Simulation summary

We ran LDA on rhombohedral Sn2SSe (11-20) [R-3m] (t_film = 10.5 Å) (remark: doubtful: it includes the strain energy of another functional's geometry) and found that its surface energy is 0.56 J/m2.

We ran SevenNet-0 (machine-learned potential) on germanium on the silicon site in tetragonal HfVSi [P4/nmm] (1 of 8 replaced) and found that its substitution energy is 0.23 eV.